optB88-vdW//rev-vdW-DF2 gives HI adsorbed on the (0001) surface of ruthenium precovered with 1.3 dmbd per nm² (1.59 nm² cell, dmbd: 2,3-dimethylbutadiene) (remark: the same calculation in rev-vdW-DF2 missed its lab check on clean surfaces; an adsorbed state may be short-lived; the clean surface's cell may differ in width) a change in adsorption energy relative to the clean surface (positive = weaker binding) of 0.00 eV.